Calculated properties

According to PBEsol, NaBiSSe (R3m) has an electron band mass of 0.19 m₀. According to PET-MAD-S 1.6+D3(BJ) (machine-learned potential), the (100) face of polar orthorhombic zirconia (5.3 Å thin film) has a γ$_{surf}$ of 1.56 J/m2. When ZrO2 (monoclinic, P21/c) is measured, the mean surface energy is 1.9 J/m² (surface enthalpy, derived from calorimetric data). According to PBE, LuZrPt3Au (Cm) has a near-Fermi-level density of states (DOS, window half-width ≈ 0.4 eV) of 0.470 states/eV per atom. According to PBE+rVV10L, the (010) surface of C54 TiGe2 (Fddd) (6.5 Å film) has a workfunction of 4.61 eV. According to PBE+D3(BJ), HfZrBr2Cl6 (P1) has an enthalpy of formation of -1.86 eV/atom. According to PET-MAD-S 1.6 (machine-learned potential), As1 Bi1 Mg3 (Pm, no. 6) has an isotropic shear modulus μ (Hill approximation) of 24.60 GPa and a Hill-averaged Young's modulus of 61.30 GPa. At the PBE+D4 level, a (010) film of CdAs (about 8 Å thick) shows an ionization potential of 4.37 eV. At the LDA level, a neutral missing nitrogen atom (V$_{\mathrm{N}}$) in titanium nitride (I4/mmm, no. 139) (32-atom simulation cell, -4.5% equibiaxial strain parallel to (001)) shows a near-Fermi-level density of states (DOS, window half-width ≈ 0.4 eV) of 0.369 states/eV per atom.